Calculated properties

WSi<sub>2</sub>P<sub>4</sub> (R3m) was studied in r²SCAN+rVV10, where its mass density equals 4.64 g/cm^3, its energy above the convex hull of competing phases equals -9 meV per atom and its cohesive energy equals 4.89 eV per atom. Within DFT (r2SCAN), AuSi (Cmcm) is found to have a magnetic moment per atom of 0.00 Bohr magnetons per atom. Within DFT (PBEsol), BaIr<sub>2</sub>P<sub>2</sub> (I4/mmm) (wavelength: 633, thickness: 10) is found to have a smallest principal plasma frequency ħω_p of 4.31 eV, a R(633 nm) of 44 %, a plasmonic figure of merit −ε′/ε″ at 633 nm of 0.00, a color coordinate L* of 68, a red–green coordinate a* of 6 and a colour coordinate b* of 5. Within DFT (r2SCAN), Ba<sub>2</sub>WO<sub>5</sub> (C2/m) (spin polarization neglected) is found to have an E<sub>f</sub> of -2.96 eV per atom.